Simulation summary

crystal; symmetry; functional; bulk modulus B0 [GPa]
Zr15MoO32; P1; r2SCAN; 228
Sc4SiTe3; #194; r2SCAN; 70
Ca3Pd4Si4N3; #139; r2SCAN; 124
SrZn3Ga; #107; r2SCAN; 59